formula & symmetry & functional & lowest antisite pair formation energy [eV] \\
\hline
Cu4ZrS4 & I-42m & DFT (r2SCAN) & 1.28 \\